Calculated properties

* Li2SnGeS4 (I-42m): r²SCAN+rVV10 atomic volume 20.1 A^3/atom
* CsTlO$_{2}$ (#166): DFT (r2SCAN) atomic volume 18.4 A^3/atom
* ThPdBi (F-43m): r²SCAN+rVV10 atomic volume 26.7 A^3/atom
* CsCdP (#194): hybrid DFT (HSE06) atomic volume 32.9 A^3/atom
* BeCN$_{2}$ (#36): DFT (r2SCAN) atomic volume 7.5 A^3/atom
* Rb$_{2}$Na$_{2}$BaP$_{2}$ (#11): r²SCAN+rVV10 atomic volume 30.3 A^3/atom
* PbGeBr$_{2}$Cl$_{2}$ (#4): rev-vdW-DF2 atomic volume 27.6 A^3/atom
* LaAuBi$_{2}$ (#129): DFT (r2SCAN) atomic volume 28.2 A^3/atom